Computed values

| Formula | Symmetry | Case | Theory | Remark | Result |
|---|---|---|---|---|---|
| amorphous 2:3:1 indium-gallium-zinc oxide | - | O atom (bonded to 2 In and 1 Ga; 2.68 Å from the defect) at an O vacancy holding two H (charge 0; as two H on metals; the missing O was bonded to 2 In and 2 Ga; nearest metals Ga at 2.2 Å, In at 2.3 Å, In at 2.4 Å, Ga at 2.5 Å and In at 3.4 Å) | r²SCAN | not checked against measurements; a learned potential made the glass; with the core hole its sign may differ | initial-state O 1s core-level binding energy shift relative to the O average in the defect-free film 0.04 eV; O 1s binding energy shift in the initial-state approximation, relative to the same atom without the defect -0.04 eV |
| aqueous reaction HF + [SiF3(OAl(OH)3)]⁻ → SiF4 + [Al(OH)4]⁻ | - | un-ionized molecules at 1 M in pure water, without explicit solvation | LC-ωPBE-D3(BJ)/SMD//B3LYP-D4 | checked against only a few measurements; the continuum hydrates HF too weakly; continuum solvation is poor at so high a charge | Gibbs free energy change for the reaction at 25 °C 33.4 kJ/mol |
| diamond cubic Si | Fd-3m | Ge on Si's site next to Se on Si's site, charge +1, spin 1/2, about C3v symmetry, nucleus: Ge with 3 Si at 2.37 to 2.38 Å and 1 Se at 2.66 Å, part of the defect and with the most spin | PBEsol on HSE06 geometries | probably depends on the cell's size; the isotropic part lacks core polarization | isotropic component of the germanium-73 hyperfine tensor -4.98 MHz; ⁷³Ge axial hyperfine parameter b (defined by A∥ = a + 2b) -5.63 MHz |
| ZnTe | No. 216 | stretched along [110], otherwise unconstrained | RPBE | - | true stress at 1% tensile strain 0.55 GPa; true stress at 2.5% tensile strain 1.31 GPa; true stress at 5% tensile strain 2.47 GPa; true stress at 7.5% tensile strain 3.43 GPa; true stress at 10% tensile strain 4.22 GPa; true stress at 12.5% tensile strain 4.85 GPa |
| a-In-Zn-O (cation ratio In:Zn = 2:1) | - | 11 non-hydroxyl O atoms (those within 4 Å of the defect) at interstitial H (charge +1; as a hydroxyl; nearest metals In at 2.5 Å, In at 2.6 Å, Zn at 2.7 Å, In at 2.8 Å and Zn at 2.9 Å) | r²SCAN | not checked against measurements; a learned potential made the glass; without the cell's charged background, about 0.2 eV higher per unit of positive charge | average initial-state O 1s core-level binding energy shift relative to the same atoms in the defect-free structure 0.03 eV |
| monoclinic ZrO2 | P21/c | Ca on Zr's site next to Ti on Zr's site, charge -2, atom: Ti with 7 O at 1.79 to 2.66 Å, part of the defect | r2SCAN ΔSCF | such values missed their lab check, which had only other elements | Ti 2p BE shift referenced to the titanium-on-zirconium defect with charge 0 -0.53 eV; initial-state component of the Ti 2p XPS chemical shift, referenced to titanium substituting for zirconium in the 0 charge state -0.74 eV; core-hole screening contribution to the Ti 2p binding-energy shift with respect to substitutional Ti_Zr with charge 0 0.21 eV |
| distorted form of the adsorbate-free c-TaN(100) surface | - | C atom (bonded to 3 H and C; one of 2 alike) of intact adsorbed acetone, surface coverage 0.65 nm⁻² | r2SCAN+rVV10 | the thin slab distorts; the surface is metastable, as it has a lower form | shortest C–H bond 1.09 Å; longest C–H bond length 1.10 Å; d_C-C 1.52 Å; vertical offset Δz from the highest non-H atom of the pre-adsorption surface 2.5 Å |
| (0001) face of bare ruthenium | - | ordered monolayer of the amine C18H39N (R-NH2 → RNH2*, R = octadecyl), molecules packed at 4.54 per nm², 2 to a cell | rev-vdW-DF2 | this kind of calculation missed its lab check | height of the monolayer's topmost atom above that of the uncoated surface, excluding hydrogen atoms 20.2 Å |
| amorphous 4:2:3 indium-gallium-zinc oxide | - | In atom (with a share of the trapped electrons; neighbours O at 2.14, 2.15 and 2.24 Å; nearest metal Zn at 2.52 Å; 1.83 Å from the defect) at an O vacancy with one H 2.7 Å away (charge -1; as H on metal; the missing O was bonded to 1 In, 1 Ga and 1 Zn; the metals nearest to the vacant site are Zn at 1.8 Å, In at 1.8 Å, In at 2.8 Å, In at 2.9 Å and Ga at 3.1 Å) | r²SCAN | not checked against measurements; a learned potential made the glass; metals trap two of the electrons, and in HSE06 such forms are almost never as stable as charge +1; without the cell's charged background, about 0.2 eV higher per unit of positive charge; with the core hole its sign may differ | initial-state In 1s core-level binding energy shift relative to the In average in the defect-free film -0.05 eV; In 1s binding energy shift in the initial-state approximation, relative to the same atom without the defect 0.19 eV |
| five-coordinate site of α-AlF<sub>3</sub>(01-12) | - | ligand transfer F* + HCl → Cl* + HF, which hands Cl to a top Al atom (originally bonded to 5 F), in-plane supercell area: 1.92 nm2 | RPBE//r2SCAN+rVV10 | not checked against measurements; the ligand ends on another atom | overall reaction energy, separated reactants to separated products 0.42 eV |
| SiO<sub>2</sub> | - | Si PKA, α-quartz type, PKA coordinated by 4 O, 180-atom supercell, 0 K, recoil direction [0.27 -1 0.73 -0.64], 49° from the direction to a bonded neighbor, impact parameter 1.2 Å with the O atom 3.3 Å ahead, PKA energy 35.7 eV, single trajectory | r2SCAN molecular dynamics | - | kinetic energy of the primary knock-on atom at 414.07 fs 0.13 eV |
| a-In-Zn-O (cation ratio In:Zn = 1:2) | - | In atom (bonded to 6 O; 3.93 Å from the defect) at an O vacancy holding one H (charge +1; as H on metal; the missing O was bonded to 2 In and 2 Zn; nearest metals Zn at 2.0 Å, In at 2.1 Å, Zn at 2.1 Å, In at 2.5 Å and Zn at 2.9 Å) | r²SCAN | such values missed their lab check, which had only other elements; a learned potential made the glass | QCC C_Q for In-115 98 MHz; asymmetry η<sub>Q</sub> of the quadrupole coupling tensor 0.85 |